Simulation summary

barium bismuth antimonide (Ba2BiSb3) in C2/m by rev-vdW-DF2 (remark: doubtful: it includes the strain energy of another functional's geometry) -> energy of mixing from BaBi2 and BaSb2 in the Fd-3m structure -0.149 meV/atom